Calculated properties

Q: What does r²SCAN give for cesium potassium zinc fluoride (Cs4KZn3F12) in No. 229?
A: The colour CIELAB (L*) is 27, the colour CIELAB (a*) is 2, the colour CIELAB (b*) is -13 and the colour CIELAB (C*) is 13.

Task: estimate the r²SCAN result for intermetallic SrRuPdSn2 in No. 129.
Answer: colour CIELAB (L*) 79, colour CIELAB (a*) 1, colour CIELAB (b*) 10 and colour CIELAB (C*) 11